Simulation summary

[a calculation of effective masses (r²SCAN on HSE06's structure, without spin-orbit coupling)] gamma-P3N5: minimum eigenvalue of the hole effective-mass tensor = 0.43 m_0, highest hole effective mass in any crystal direction = 3.98 m_0, energy separation between the highest and second-highest valence bands at the VBM k-point = 1.87 eV, minimum energy separation to the next conduction band for states near the CBM = 1.00 eV, minimum splitting between the top two valence bands near the VBM = 1.55 eV
[r²SCAN+rVV10] RbB2F7 (P-421m): lowest zone-centre optical mode frequency = 56 cm^-1, highest zone-centre vibrational frequency including the LO shift = 1297 cm^-1
[PBEsol with the coupling to phonons] ThBiPo (P4/nmm): γ = 4.56 mJ/(mol K²)
[derived from HSE06 and from r²SCAN's bands fitted to HSE06's (with spin-orbit coupling)] Rb2PtS2 (Immm), temperature: 300, bands: hse06, carriers: holes, doping: 19: theoretical energy gap including spin-orbit interaction = 2.38 eV